First-principles data

[HSE06 on r2SCAN geometries] In-Ga-Zn oxide (amorphous, 3:2:1 metal atomic ratio), H atom (neighbours Ga at 1.59 Å (which has 4 O), Ga at 1.96 Å (3 O); nearest O at 2.49 and 2.53 Å) at an O vacancy holding one H (charge -1; as H on metal; the missing O was bonded to 2 In and 2 Ga; nearest metals Ga at 1.6 Å, In at 2.1 Å, Ga at 2.2 Å, In at 2.8 Å and Zn at 3.4 Å) (remark: such values missed their lab check, which had only other elements; a learned potential made the glass; it may ionize in a larger cell; metals trap two of the electrons, and in HSE06 such forms are almost never as stable as charge +1): ²H NMR quadrupolar coupling parameter C_Q = 0.079 MHz, EFG asymmetry parameter η = 0.18
[HSE06 hybrid DFT] Al7BN8 [Cm], Sc on Al's site, an ordered alloy, on the 4b site with 4 N neighbours at a mean 1.90 Å (remark: this charge state isn't settled): Sc–N nearest-neighbour bond length for charge +3 = 1.98 Å, displacement of Sc from the lattice site in charge state +3 = 0.95 Å